Simulation summary

formula	system	theory	electron affinity [eV]
mercuric telluride	slab cut parallel to the (110) plane, thickness ≈ 7 Å	PBE	4.22